Simulation summary

Al2Co3Mo in P4/mmm was studied in r²SCAN, where its states at the Fermi level equals 0.35 per eV per atom.